DFT-r2SCAN gives Sc$_3$Mo intermetallic (space group No. 62) a color coordinate L* of 83, a color coordinate a* of -2, a b* of 1 and a C* of 2.
DFT-r2SCAN predicts that Li$_8$PbSn$_2$ intermetallic (space group No. 166) has a color coordinate L* of 65, a color coordinate a* of 3, a b* of -5 and a C* of 6.